According to PBE+U, monoclinic VFe5O8 (space group C2/m) has a net moment of 0.4 μB per atom.